{"compound": "Ta₃Mo₂Pt", "space_group": "P4/mmm", "method": "r²SCAN", "states at the Fermi level [per eV per atom]": 0.58}
{"compound": "KSb3O4Br2", "space_group": "Amm2", "method": "r2SCAN shifted to the HSE06 gap", "refractive index at 589 nm (along a)": 2.42, "refractive index at 589 nm (along b)": 2.43, "refractive index at 589 nm (along c)": 2.25}